Computed values

1. B19 TiAu, under biaxial strain of +1% in the (001) plane: PET-OMat-S (machine-learned potential) energy relative to the unstrained structure 1.929 meV atom⁻¹, average in-plane stress (tensile positive) 1.807 GPa
2. Sc3YAl8 (space group P3m1): GGA-PBEsol electron-phonon resistivity at 300 K 22.6 μΩ cm
3. rhombohedral AlBP2 (space group R3m, rhombohedral), under 3 GPa pressure: PBEsol+D3(BJ) cell volume per atom 15.1 Å3/atom
4. HfZrN2O (space group I4mm): PET-OMAD-S (machine-learned potential) Voigt–Reuss–Hill shear modulus 39.54 GPa, VRH-averaged elastic modulus E 109.5 GPa, elastic tensor component C11 199.1 GPa, elastic tensor component C12 133.4 GPa, elastic tensor component C13 128.5 GPa, elastic tensor component C33 261.4 GPa
5. Ba2O8I3Br (space group C2): GGA-PBEsol cell volume per atom 19.9 Å3/atom
6. ZrTaNb (space group I4mm), on the lattice of TiTaNb: AM05 electronic density of states near the Fermi level (within about 0.2 eV) 1.465 states/eV per atom, average electron speed at the Fermi level 3.801 10⁵ m/s
7. RhSn2 (space group Fm-3m), -2% biaxial strain in the (001) plane: r²SCAN softest optical mode frequency at q = 0 (negative if unstable) 131.9 cm-1
8. hexagonal Zr4SbC2As (space group P-6m2, hexagonal): HSE03 cell volume per atom 17.0 Å3/atom